Calculations on Ag3Pt (Pm-3m, No. 221) with r2SCAN meta-GGA yield a density of states within about 0.2 eV of the Fermi level of 0.256 states/eV per atom and a mean Fermi velocity of 9.493 10⁵ m/s.
With DFT-LDA, we obtain for GeNi2Pt2Si (P-6m2, No. 187) a density of states within about 0.2 eV of the Fermi level of 0.634 states/eV per atom.
Calculations on rock-salt CdTe (Fm-3m, No. 225) (under uniaxial strain of -2.25% in the [110] direction, other dimensions fixed) with revTPSS yield a density of states within about 0.2 eV of the Fermi level of 0.383 states/eV per atom and a mean Fermi velocity of 5.436 10⁵ m/s.
With r2SCAN meta-GGA, we obtain for Ba2MoO6Ti (P4/mmm, No. 123) a density of states within about 0.2 eV of the Fermi level of 0.248 states/eV per atom.
Calculations on TiNbAlC (P-3m1) (+1.2% uniaxial strain along [1-100]) with DFT-LDA (remark: doubtful: the k-mesh, or the interpolation on it, may be too coarse) yield a density of states within about 0.2 eV of the Fermi level of 0.302 states/eV per atom.
Calculations on Ta3NbGe4 (Pmmm) with DFT-LDA yield a density of states within about 0.2 eV of the Fermi level of 0.673 states/eV per atom.
With r2SCAN meta-GGA, we obtain for SrAl2Ge2 (P-3m1) a density of states within about 0.2 eV of the Fermi level of 0.062 states/eV per atom.
With DFT (PBEsol), we obtain for TaTiW2 (P2/m) a density of states within about 0.2 eV of the Fermi level of 1.151 states/eV per atom and a mean Fermi velocity of 3.876 10⁵ m/s.
Calculations on hexagonal Eu2O3 with DFT (PBEsol) yield a density of states within about 0.2 eV of the Fermi level of 1.636 states/eV per atom, a spin polarisation near the Fermi level of 100 % and a largest spin moment on one atom of 6.046 μB.
Calculations on NbSi2Zr (Pmm2, No. 25) (using the TiNbSi2 cell parameters) with r2SCAN+rVV10 yield a density of states within about 0.2 eV of the Fermi level of 0.466 states/eV per atom and a mean Fermi velocity of 5.931 10⁵ m/s.
With r2SCAN meta-GGA, we obtain for B2 MnNi a density of states within about 0.2 eV of the Fermi level of 0.507 states/eV per atom, a mean Fermi velocity of 4.403 10⁵ m/s, a spin polarisation near the Fermi level of -39.01 % and a largest spin moment on one atom of 3.833 μB.
With r2SCAN meta-GGA, we obtain for CoNiSi2 (Pmm2) a density of states within about 0.2 eV of the Fermi level of 0.241 states/eV per atom, a mean Fermi velocity of 5.239 10⁵ m/s, a spin polarisation near the Fermi level of -27.50 % and a largest spin moment on one atom of 0.578 μB.
Calculations on Nb2Se3 (P21/m, No. 11) (-1.5% (001) biaxial strain) with DFT (PBE) yield a density of states within about 0.2 eV of the Fermi level of 0.473 states/eV per atom, an energy relative to the unstrained cell of 3.992 meV/atom and a mean in-plane stress, positive in tension of -1.964 GPa.
With DFT (PBE), we obtain for Hf3P2SSe2 (Amm2, No. 38) (at p = 3 GPa) a density of states within about 0.2 eV of the Fermi level of 0.165 states/eV per atom.
Calculations on WVSe4 (P-6m2) with rev-vdW-DF2 yield a density of states within about 0.2 eV of the Fermi level of 0.273 states/eV per atom, a spin polarisation near the Fermi level of -29.22 % and a largest spin moment on one atom of 0.838 μB.
Calculations on NiAs-type FeTe with DFT-LDA yield a density of states within about 0.2 eV of the Fermi level of 0.995 states/eV per atom, a mean Fermi velocity of 2.771 10⁵ m/s, a spin polarisation near the Fermi level of -38.23 % and a largest spin moment on one atom of 2.034 μB. As measured, FeTe (P4/nmm) has an ordered moment of 2 μB (for Fe, approximate, slightly off-stoichiometric).
Calculations on HfSi4W (F222, No. 22) with MS2 yield a density of states within about 0.2 eV of the Fermi level of 0.245 states/eV per atom.
With LAK, we obtain for GeSi (I-4m2, No. 119) a density of states within about 0.2 eV of the Fermi level of 0.332 states/eV per atom and a mean Fermi velocity of 13.86 10⁵ m/s.
Calculations on hcp Y (P63/mmc) (at 8 GPa) with DFT (PBE) yield a density of states within about 0.2 eV of the Fermi level of 1.811 states/eV per atom, a mean Fermi velocity of 2.686 10⁵ m/s, a Drude plasma energy (mean over directions) of 4.678 eV, a Drude plasma energy (in the basal plane) of 4.003 eV, a Drude plasma energy (along c) of 5.798 eV and a resistivity times mean free path, ρλ (mean over directions) of 8.549 10⁻¹⁶ Ω m².
Calculations on Ti3CoPd2Ge3 (Amm2) with DFT (PBE) yield a density of states within about 0.2 eV of the Fermi level of 0.780 states/eV per atom.
With vdW-DF-C09, we obtain for FeMnTa2 (P4/mmm, No. 123) a density of states within about 0.2 eV of the Fermi level of 0.660 states/eV per atom, a mean Fermi velocity of 3.697 10⁵ m/s, a spin polarisation near the Fermi level of 57.58 % and a largest spin moment on one atom of 0.920 μB.
Calculations on MoRu3 (P63/mmc, No. 194) ((0001) plane strained biaxially by +3%, remaining dimensions unchanged) with r2SCAN meta-GGA yield a density of states within about 0.2 eV of the Fermi level of 0.993 states/eV per atom and a mean in-plane stress, positive in tension of 18.60 GPa.
With RPBE, we obtain for Al2CoPt (P4/mmm, No. 123) (-1% (001) biaxial strain) a density of states within about 0.2 eV of the Fermi level of 0.336 states/eV per atom, a mean Fermi velocity of 6.556 10⁵ m/s, a spin polarisation near the Fermi level of 18.84 % and a largest spin moment on one atom of 0.788 μB.
Calculations on Ge4Ni2PdRu (Pm, No. 6) with r2SCAN meta-GGA yield a density of states within about 0.2 eV of the Fermi level of 0.292 states/eV per atom.